First-principles data

r2SCAN ΔSCF on r2SCAN+rVV10 geometries predicts that an O atom (in HMgO; bonded to H and Mg; accepting an H bond from O) of the adsorbed product of the step O-Mg(C5H5)* + H2O → O-Mg(OH)* + CpH (earlier: MgCp2 binds at O-H and loses Cp as CpH) on α-cristobalite SiO2(101) surface with 4.9 single silanol groups per nm² (adsorbate coverage of 0.61 per nm²) (remark: its lab check passed, but had no case like this; the product may have lower forms) has an O 1s binding energy (referenced to the vacuum level of the adsorbate-free surface, calibrated to one measured line) of 536.97 eV, an oxygen 1s core-electron binding energy shift (ΔCEBE) from the same level in the substrate of -1.01 eV, an initial-state contribution to the O 1s core-level shift relative to the substrate peak of -1.55 eV and an O 1s final-state shift vs. the substrate line of 0.54 eV.

HSE06 ΔSCF on r2SCAN+rVV10 geometries predicts that a surface O atom (bonded to H and Hf, and to Hf of the adsorbate; level with the adsorbate-free surface's top heavy atom; one of 2 alike) beside reacted Hf(NMe2)4 (turned into C8H25HfN4 (with H from the slab, on Hf and O)) on amorphous HfO2 surface at a coverage of 6.7 OH per nm² (adsorbate coverage of 0.84 per nm²) (remark: its lab check passed, but had no case like this; one small patch, and a learned potential made the glass; other products may be lower) has an O 1s binding energy (referenced to the vacuum level of the adsorbate-free surface, calibrated to one measured line) of 536.31 eV and an oxygen 1s core-electron binding energy shift (ΔCEBE) from the same level in the substrate of 1.96 eV.

PBEsol ΔSCF on r2SCAN+rVV10 geometries predicts that a surface O atom (bonded to 2 Al, and to Si of the adsorbate; 0.1 Å above the adsorbate-free surface's top heavy atom; one of 3 alike) beside reacted SiBr4 (split into Br3Si (on Al and O) and Br (on Al)) on bare α-Al2O3(0001) (coverage 0.73 per nm²) (remark: its lab check passed, but had no case like this; other products may be lower) has an O 1s binding energy (referenced to the vacuum level of the adsorbate-free surface, calibrated to one measured line) of 536.89 eV and an oxygen 1s core-electron binding energy shift (ΔCEBE) from the same level in the substrate of 1.43 eV.

RPBE ΔSCF on r2SCAN+rVV10 geometries gives an O atom (bonded to 2 O, and to Ru of the surface) of intact adsorbed O3 on Ru(0001) surface with a monolayer of hydrogen adsorbed at fcc hollow sites (adsorbate coverage of 0.99 per nm²) (remark: at best metastable, as a reacted form is lower; a bond of the surface opens) an O 1s BE (vs. EF, one-point calibration to experiment) of 533.10 eV.

PBEsol ΔSCF on r2SCAN+rVV10 geometries gives an O atom (in C5HF6O2; bonded to C, and to In of the surface) of reacted hexafluoroacetylacetone (enol) (split into C5HF6O2 (on In and Zn) and H (on O)) on bare a-InGaZnO4 surface (adsorbate coverage of 0.86 per nm²) (remark: its lab check passed, but had no case like this; one small patch, and a learned potential made the glass; other products may be lower) an O 1s binding energy (referenced to the vacuum level of the adsorbate-free surface, calibrated to one measured line) of 538.10 eV and an oxygen 1s core-electron binding energy shift (ΔCEBE) from the same level in the substrate of 2.01 eV.

PBEsol ΔSCF on r2SCAN+rVV10 geometries gives an O atom (in CO; bonded to C) of reacted Mo(CO)6 (split into C5MoO5 (on Si) and CO (on Si)) on unpassivated silicon (100) in the p(2×2) tilted-dimer structure (adsorbate coverage of 0.85 per nm²) (remark: its lab check passed, but had no case like this; other products may be lower; less sure, as electrons probably drifted into a level that the hole pulls down) an O 1s binding energy (referenced to the vacuum level of the adsorbate-free surface, calibrated to one measured line) of 538.32 eV.